Simulation summary

* tetragonal CaBi2O6 in #136, temperature: 300, grain: 50: Boltzmann equation in r2SCAN (remark: without scattering by electrons) lattice thermal conductivity (κxx + κyy + κzz)/3 at 300 K (r2SCAN, BTE) 8.57 W/mK, smallest principal value of the lattice thermal conductivity tensor at 300 K from the Boltzmann transport equation with r²SCAN 8.20 W/mK, max/min LTC anisotropy at 300 K (DFT-r2SCAN + BTE) 1.07, r2SCAN orientationally averaged lattice thermal conductivity κ_lat for 50 nm grains at 300 K 4.4 W/mK
* tetragonal calcium dioxide in #142: hybrid DFT (HSE06) computed electronic band gap 5.1 eV
* tetragonal NaMgAs in #129, temperature: 300: r2SCAN+rVV10 c-axis lattice thermal conductivity at 300 K from the Boltzmann transport equation with r2SCAN 1.71 W/mK
* Ca2MgTe3 in R-3m, (11-20) surface: r2SCAN+rVV10 surface energy per unit area 0.7 J/m²
* Cu3Zn2S5 in R3m: DFT (r2SCAN) shear modulus 26 GPa, E 70 GPa
* tetragonal ordered Cd0.5Zn0.5Br2 in #110: r2SCAN+rVV10 formation energy -1.0 eV atom⁻¹
* hexagonal ordered Ba0.5Ca0.5Hg2 (11-22) in #191: DFT (r2SCAN) surface energy per unit area 0.6 J/m²
* tetragonal manganese(IV) fluoride in #109: r2SCAN+U net magnetization 0.6 Bohr magnetons per atom
* In3GeTe4 in R-3m: r2SCAN+rVV10 net magnetization 0.0 Bohr magnetons per atom
* Au3ScO6 in P-1, temperature: 900, bands: hse06, carriers: electrons, doping: 19: strained cells' levels (r2SCAN, without spin-orbit coupling) electron DP constant 5.1 eV
* orthorhombic KTl3Mn2Sn2Te8 in #16: r2SCAN+rVV10 net magnetization 0.0 Bohr magnetons per atom
* orthorhombic ordered Ge0.75Si0.25O2 in #71: DFT (r2SCAN) bulk modulus 265 GPa